Calculated properties

ScAlO3 (space group R3c), +3% biaxial strain in the (0001) plane, other dimensions held by MACE-MPA-0 (machine-learned potential) -> energy relative to the unstrained cell 28.02 meV/atom, mean in-plane stress, positive in tension 14.06 GPa
Fe3Ni3Si2 (space group Pmmm), +2% biaxial strain in the (100) plane, other dimensions held by MACE-MPA-0 (machine-learned potential) -> energy relative to the unstrained cell 10.29 meV/atom, mean in-plane stress, positive in tension 7.069 GPa
BaPt5 (space group P6/mmm), -0.5% biaxial strain in the (0001) plane by MACE-MPA-0 (machine-learned potential) -> energy relative to the unstrained cell 0.677 meV/atom, mean in-plane stress, positive in tension -1.100 GPa
MoGeSi (space group I4mm), -2.4% biaxial strain in the (110) plane by DFT (PBEsol) -> energy relative to the unstrained cell 27.77 meV/atom, mean in-plane stress, positive in tension -13.86 GPa